Simulation summary

## ordered Cs2Mg0.5Cd0.5Pb in C2/m
PBEsol0 results
theoretical electronic band gap: 1.02 eV